First-principles data

formula	space group	system	theory	ΔE$_{f}$ [eV per atom]	experiment
ZrMoN	P4/nmm	-	DFT-r2SCAN	-1.3	-
Ag$_{2}$TiNbS$_{4}$	P3, trigonal	-	r²SCAN+rVV10	-1.0	-
BeTl$_{2}$GeSb$_{4}$	I$\bar{4}$, tetragonal	-	DFT-r2SCAN	0.1	-
Mo4C	P2/m	-	DFT-r2SCAN	0.1	-
S	P21/c	-	r²SCAN+D4	0.1	S (monoclinic, P21/c): formation enthalpy 0.29 kJ/mol (298 K, relative to rhombic S)
ZrGe3	Pmma	-	DFT-r2SCAN	-0.4	-
TiFeLa2SiN3	P4/nmm	spin-unpolarized	DFT-r2SCAN	-1.3	-
CaAg$_{2}$WS$_{4}$	Imm2, orthorhombic	-	DFT-r2SCAN	-0.8	-
aluminium oxyiodide	Pca2$_{1}$, orthorhombic	-	r²SCAN+rVV10	-2.1	-
WRh$_{3}$As$_{5}$	C2/m, monoclinic	-	r²SCAN+rVV10	-0.3	-
LaGa3O6	Pna21	-	DFT-r2SCAN	-2.5	-
CuIn$_{2}$Ge$_{2}$N$_{5}$	Pmmm, orthorhombic	-	DFT-r2SCAN	0.2	-
orthorhombic MoCoNi<sub>2</sub>O<sub>6</sub>	Pna2<sub>1</sub>	-	r²SCAN+U	-1.5	-
VMn4H5	I4/m	-	DFT-r2SCAN	-0.1	-
Cu$_{3}$Si$_{3}$B$_{2}$	P1, triclinic	spin-unpolarized	DFT-r2SCAN	0.1	-
Ba2Pb2NiFe2O8	I4/mmm	-	r²SCAN+U+rVV10	-1.9	-
La$_{3}$MoS$_{6}$	P2/m, monoclinic	-	r²SCAN+rVV10	-1.9	-
Sc$_{2}$BiTe	Pbcm, orthorhombic	-	DFT-r2SCAN	-1.1	-
Zr$_{3}$B$_{2}$	P4/mbm, tetragonal	-	DFT-r2SCAN	-0.5	-
TlBiSnO$_{6}$	P312, trigonal	-	DFT-r2SCAN	-1.1	-
Ir$_{2}$TaGa	I4/mmm, tetragonal	-	DFT-PBEsol	-0.6	-
Nd$_{6}$TcO$_{12}$	R$\bar{3}$, rhombohedral	-	DFT-r2SCAN	-3.2	-
CoZn$_{2}$Sn	P4$_{2}$/mnm, tetragonal	-	DFT-PBEsol	0.0	-
Cd2Cr4TeS7	R3m	-	DFT-r2SCAN	-0.9	-
Li$_{12}$Zn$_{7}$CrSi$_{4}$O$_{24}$	Pm, monoclinic	-	DFT-r2SCAN	-2.3	-
LiCaGe3	P-3m1	-	DFT-r2SCAN	-0.4	-
Ba2Sr2BeO5	P-1	-	DFT-r2SCAN	-2.8	-
barium aluminum niobate	Fm$\bar{3}$m, cubic	-	DFT-r2SCAN	-3.2	-
BaLaMnF7	P21/c	-	r²SCAN+U	-3.9	-
Ca3TeSe2	P63/mmc	-	DFT-r2SCAN	-2.2	-
CaAgTe$_{2}$	P2$_{1}$, monoclinic	-	DFT-r2SCAN	-1.0	-
Hg$_{2}$AuInTe$_{4}$	I$\bar{4}$2m, tetragonal	-	r²SCAN+rVV10	-0.2	-